Within r2SCAN+D3(BJ), 3R-NbS2 (+3% shear strain between [11-20] and [0001]) is found to have a near-Fermi-level density of states (DOS, window half-width ≈ 0.2 eV) of 0.923 states/eV per atom, a Fermi-surface average of vF of 2.192 10⁵ m/s, an E_strained − E_unstrained of 0.584 meV per atom and a stress in shear of 0.325 GPa.
Within PET-OMAD-S (machine-learned potential), Ti5 W3 in P4/mmm, tetragonal (remark: without LO-TO splitting) is found to have a top zone-centre optical mode of 265 cm^-1.
KMg4Sb3 in P4/mmm was studied in r2SCAN+SOC, where its average volume per atom equals 30.6 Å³ per atom.
Within PBEsol+D3(BJ), In3AlO6 in P-6m2 is found to have a calculated energy band gap of 1.19 eV.
Within PBEsol, Ga1 Ge2 Mg1 Sr1 in I-4m2, tetragonal is found to have an electron-phonon resistivity at 300 K of 30.7 μΩ·cm.
Within HSE06, Al1 B1 Y1 in Cmcm, orthorhombic (on the lattice of YAlC) is found to have a calculated energy band gap of 0.00 eV.
Within PBEsol+D3(BJ), zinc blende ZnO (+3.38% shear strain between [001] and [110]) is found to have an E_strained − E_unstrained of 2.564 meV per atom and a stress in shear of 2.072 GPa.
Rb2TeS2 in Cmc21 was studied in PET-OMAD-S+D3(BJ) (machine-learned potential), where its arithmetic mean of the Voigt and Reuss shear moduli equals 15.70 GPa, its Hill Young's modulus EH equals 39.12 GPa, its Hill-averaged Poisson ratio equals 0.246, its aggregate compressional wave velocity VP equals 3.308 km s⁻¹, its transverse elastic wave velocity in the polycrystal equals 1.921 km s⁻¹ and its Debye temperature from elastic constants equals 208.2 K.